| Compound | Case | Theory | Result |
|---|---|---|---|
| [TiCl(OH)3(H2O)2]⁰(aq) | distorted octahedral coordination, spin singlet | ωB97M-V/SMD//B3LYP-D4 with no outer waters | WBI(Ti–Cl) 0.56; WBI_min(Ti–OH) 0.95; max Wiberg BO for Ti–hydroxo bonds 1.01; Ti–O_w Wiberg bond index (min) 0.23; highest WBI among the Ti–H2O bonds 0.25 |
| aqueous species TiO2Cl(OH)²⁻ | singlet, tetrahedral structure | ωB97M-V/SMD//B3LYP-D4 with no outer waters | WBI(Ti–Cl) 0.58; Wiberg bond index (WBI) of the Ti–oxo bond 1.48; WBO(Ti–OH) 0.69 |